Computed values

crystal; symmetry; case; method; remark; result
Ir7Ge3Si; P-6m2; -; PBEsol; doubtful: it relaxed to a cell whose proportions differ from the given one's by over 8%; density of states within about 0.4 eV of the Fermi level 0.530 states/eV per atom
Zn2Fe; I4/mmm; magnetic configuration: parallel; r2SCAN; -; "density of states within about 0.4 eV of the Fermi level 0.373 states/eV per atom; spin polarisation near the Fermi level -29.31 %; largest spin moment on one atom 2.772 μB"
Ca4Hf3RuO12; P4/mmm; -; BEEF-vdW; -; "density of states within about 0.4 eV of the Fermi level 0.132 states/eV per atom; spin polarisation near the Fermi level -45.62 %; largest spin moment on one atom 1.458 μB"
Pb8AgCuAu2Ni4; C2/m; 1 GPa; vdW-DF2; -; density of states within about 0.4 eV of the Fermi level 0.564 states/eV per atom
WNb2TaSe8; Pmm2; -; r2SCAN+D3(BJ); -; "density of states within about 0.4 eV of the Fermi level 0.529 states/eV per atom; shear modulus (Hill average) 28.18 GPa; Young's modulus (Hill average) 70.94 GPa; Poisson's ratio (Hill average) 0.259"
Ta2Nb2S7Te; Pm; same cell size and shape as Nb2Re2S7Te; LDA; -; density of states within about 0.4 eV of the Fermi level 0.640 states/eV per atom
Ni3CoTi4; Fmm2; same cell size and shape as Mn4CoNi3; r2SCAN; -; density of states within about 0.4 eV of the Fermi level 0.910 states/eV per atom
Ti3ZrHf4O4; Cm; -1.6% equibiaxial strain in (010); TM; -; density of states within about 0.4 eV of the Fermi level 0.331 states/eV per atom
Co6Mn5Ge; Immm; +2% strain applied along the [001] axis; r2SCAN; -; "density of states within about 0.4 eV of the Fermi level 0.673 states/eV per atom; spin polarisation near the Fermi level 56.10 %; largest spin moment on one atom 3.163 μB; energy relative to the unstrained cell 4.568 meV/atom; uniaxial stress, positive in tension 6.265 GPa"
In4Co3FeTi8; P1; 4 GPa; r2SCAN; -; density of states within about 0.4 eV of the Fermi level 0.810 states/eV per atom
MoFeSe4; P2/c; -; BEEF-vdW; -; density of states within about 0.4 eV of the Fermi level 0.666 states/eV per atom
WSn4Se10; R3m; -; r2SCAN+rVV10; -; density of states within about 0.4 eV of the Fermi level 0.208 states/eV per atom
SnSc3O2; P63/mmc; -; rMS-RPBEl; -; density of states within about 0.4 eV of the Fermi level 0.468 states/eV per atom
LuBaP2O8; P-3m1; -2% equibiaxial strain in (0001); r2SCAN+D4; -; "density of states within about 0.4 eV of the Fermi level 0.748 states/eV per atom; energy relative to the unstrained cell 6.075 meV/atom; mean in-plane stress, positive in tension -3.250 GPa"
Mn2U; Cmcm; -; HSE06; -; density of states within about 0.4 eV of the Fermi level 0.822 states/eV per atom
Ti8Si2C3N; Cm; +4.5% [001]/[010] shear strain; TASK; -; density of states within about 0.4 eV of the Fermi level 0.408 states/eV per atom
FeNb2Ta3; Cmmm; spin polarization neglected; PBEsol; -; "density of states within about 0.4 eV of the Fermi level 0.944 states/eV per atom; energy relative to the ferromagnetic start 2.63 meV per Fe atom"
VCr2CdO6; R3; R3 ordering, 100% unlike pairs; r2SCAN+rVV10; doubtful: the run may have ended in a false, metastable or unconverged electronic or spin state; density of states within about 0.4 eV of the Fermi level 0.277 states/eV per atom
Ir3Ca5S12; P-62m; -0.8% strain applied along the [1-100] axis; optB88-vdW; -; density of states within about 0.4 eV of the Fermi level 0.671 states/eV per atom
FeCoPt4; P21/m; -; BEEF-vdW; -; "density of states within about 0.4 eV of the Fermi level 1.028 states/eV per atom; spin polarisation near the Fermi level -35.54 %; largest spin moment on one atom 3.077 μB"
SnAuZr; Pnma; -; MS-B86bl; -; density of states within about 0.4 eV of the Fermi level 0.440 states/eV per atom
NiVSi; Pnma; (010) plane strained biaxially by -3%, remaining dimensions unchanged; rMS-RPBEl; -; density of states within about 0.4 eV of the Fermi level 0.710 states/eV per atom
GaIn5N3As3; P3m1; 20 GPa; r2SCAN; -; density of states within about 0.4 eV of the Fermi level 0.237 states/eV per atom
Ti6NbAl5; Cmmm; +2.4% biaxial strain in the (010) plane, other dimensions held; PBEsol; doubtful: the average over energy may be far from the value at the Fermi level itself, and can even change the other way; density of states within about 0.4 eV of the Fermi level 0.927 states/eV per atom
BiSnAg; Fddd; same cell size and shape as AuSnBi; PBEsol; -; density of states within about 0.4 eV of the Fermi level 0.414 states/eV per atom
AlPt3Fe2; Cmmm; AFM, alternating (100) planes; r2SCAN; -; "density of states within about 0.4 eV of the Fermi level 0.694 states/eV per atom; largest spin moment on one atom 3.217 μB"
FePt6Au; I4/mmm; -; r2SCAN; -; "density of states within about 0.4 eV of the Fermi level 0.985 states/eV per atom; largest spin moment on one atom 3.539 μB"
MnFe3N4; Pc; -; LDA; doubtful: the average over energy may be far from the value at the Fermi level itself, and can even change the other way; density of states within about 0.4 eV of the Fermi level 0.793 states/eV per atom
SnIn3Ag8; R3m; uniaxial [0001] strain of +3%, laterally clamped; HSE12; -; "density of states within about 0.4 eV of the Fermi level 0.300 states/eV per atom; energy relative to the unstrained cell 5.571 meV/atom; uniaxial stress, positive in tension 2.894 GPa"
NiCoSc6; Fmmm; -; BEEF-vdW; -; density of states within about 0.4 eV of the Fermi level 1.386 states/eV per atom
Zr6HfN7; R-3m; 9 GPa; PBEsol; -; density of states within about 0.4 eV of the Fermi level 0.313 states/eV per atom
WNbS2Se2; Pm; +0.8% equibiaxial strain in (001); rev-vdW-DF2; -; "density of states within about 0.4 eV of the Fermi level 0.395 states/eV per atom; energy relative to the unstrained cell 1.614 meV/atom; mean in-plane stress, positive in tension 1.768 GPa"